Calculations on the (201) surface of ZrCoSi (space group Pnma) with r²SCAN yield a work function of 3.9 eV. Calculations on CaPtGa4 (space group #63) with r²SCAN yield a volume of 18 Å³ per atom. Calculations on NdZnSbO (space group #129) with r²SCAN, on the structure from HSEsol yield an electronic permittivity in r2SCAN of 10.32. With r²SCAN, quasi-harmonic to first order, we obtain for Cr4GeSe8 (space group F-43m) a mean linear thermal expansion at 300 K by r2SCAN of 11.0 10⁻⁶/K, a mean linear thermal expansion from 300 to 1000 K by r2SCAN of 11.5 10⁻⁶/K, a mean Grüneisen parameter at 300 K by r2SCAN of 0.988 and a thermal pressure coefficient at 300 K by r2SCAN of 1.73 MPa/K. Calculations on Mg2AuInS4 (space group #8) with r²SCAN with the gap of HSE06, with independent particles yield a highest principal refractive index at 1310 nm of 2.43. With HSE06 with spin-orbit coupling, on the junction's k-mesh, we obtain for ilmenite CdTiO3 (space group R-3) a calculated band gap of the junction's crystal, with spin-orbit coupling of 4.65 eV. With r²SCAN, we obtain for GeSiS3 (space group #14) a shear modulus of 10 GPa and a Young's modulus of 24 GPa. With r²SCAN, we obtain for Hf7Rh3 (space group P4/mmm) a formation energy of -0.6 eV per atom. Calculations on Cu2SiTe3 (space group #9) with r²SCAN yield a lattice thermal conductivity along a at 300 K by the Boltzmann equation in r2SCAN of 6.47 W/(m K), a lattice thermal conductivity along b at 300 K by the Boltzmann equation in r2SCAN of 6.14 W/(m K), a lattice thermal conductivity along c at 300 K by the Boltzmann equation in r2SCAN of 6.33 W/(m K), a free path beyond which half of the heat is carried at 300 K by the Boltzmann equation in r2SCAN of 124.6 nm, a mean lattice thermal conductivity with one isotope of each element at 300 K by the Boltzmann equation in r2SCAN of 6.38 W/(m K) and a share of the heat-carrying phonons' scattering that is by four-phonon collisions at 300 K by the Boltzmann equation in r2SCAN of 11.7 %. Calculations on the (103) surface of Zr5In4Al (space group P4/mmm) with r²SCAN yield a surface energy of 1.5 J/m². With r²SCAN, we obtain for Re3Co (space group #194) a shear modulus of 178 GPa and a Young's modulus of 457 GPa. With HSE06, we obtain for Na2CuFeO4 (space group P2/m) a volume of 11 Å³ per atom. With r²SCANh, we obtain for orthorhombic PrGaO3 a formation energy of -2.9 eV per atom. Calculations on NaAg8Al4 (space group #139) with r²SCAN yield a spin polarisation of the current, negative for the minority spin of 0.00 %, a lowest plasma frequency of any direction of 4.73 eV, a highest plasma frequency of any direction of 5.35 eV, a resistivity times mean free path of 17.7 10⁻¹⁶ Ω m², a resistivity times mean free path, along the best axis of 16.6 10⁻¹⁶ Ω m² and a resistivity times mean free path, along the worst axis of 20.1 10⁻¹⁶ Ω m². With r²SCAN, we obtain for CaFe2O4-type NaRu2O4(001) surface a work function of 4.2 eV. With phonons alone in r²SCAN, at 300 K, we obtain for Zr4AlN2 (space group #63) a mean free path of electrons at 300 K in r2SCAN of 5.4 nm. Calculations on Zr2Be2Tl (space group P4/mbm) with r²SCAN yield a density of 8.01 g/cm³, an energy above competing phases of 37 meV/atom, a cohesive energy of 4.45 eV/atom and a states at Fermi level of 0.38 per eV per atom. Calculations on langasite-type Ba3Ga3TaSi2O14 with Slack's formula on r²SCAN's elastic constants yield a lattice thermal conductivity at 300 K by Slack's formula of 3.4 W/(m K). Calculations on Co3In2O8 (space group #12) (double counting: following, bands: r2scan, kelvin: 600, wavelength: 5000) with r²SCAN+DMFT at 600 K with no U on the anions, paramagnetic, from the conductivity under 0.5 eV yield a plasma energy of the conductivity under 0.5 eV by DMFT of 1.47 eV. With r²SCAN+rVV10, we obtain for CaGe2O5 (space group #2) a change of the mean refractive index with pressure of -0.05 10⁻³ per GPa, a largest stress-optic coefficient of 6.65 per TPa, a largest acousto-optic figure of merit for longitudinal sound of 0.67 10⁻¹⁵ s³/kg and a largest Brillouin figure n⁷p²/ρv of 11.6 10⁻⁹ m² s/kg. Calculations on HfZr4N5 (space group #87) with a calculation of the electrons' pair interaction (RPA screening on LDA's bands, with Morel-Anderson retardation) yield a Coulomb repulsion μ* for phonons of 25 meV of 0.09. In experiments on CsErCdTe3 (Cmcm), the density is 6.016 g/cm³ (orthorhombic, X-ray density). With HSEsol, we obtain for CsErCdTe3 (space group #63) a density of 6.08 g/cm³ and an energy above competing phases of -13 meV/atom. Calculations on MgZn3O4 (space group #8) with r²SCAN yield a static dielectric constant of 8. With r²SCAN, we obtain for Ca2YSbO6 (space group P21/c) a bulk modulus of 149 GPa.